Computed values

crystal  symmetry  case  theory  remark  result
CrFeB<sub>4</sub>  P-6m2  cobalt substituting for iron (Co<sub>Fe</sub>), 1 out of 4  SevenNet-0 (machine-learned potential)  -  substitutional energy 0.09 eV
In  Im-3m  -  PBEsol  doubtful  near-Fermi-level density of states (DOS, window half-width ≈ 0.4 eV) 0.537 states/eV per atom
TaW  Cmmm  -  PBE  -  near-Fermi-level density of states (DOS, window half-width ≈ 0.2 eV) 0.756 states/eV per atom; mean magnitude of the group velocity on the Fermi surface 6.336 10⁵ m/s
orthorhombic BaI2  Pnma  (001) surface, 10.8 Å film  HSE06@PBE  -  computed minimum direct band gap 5.070 eV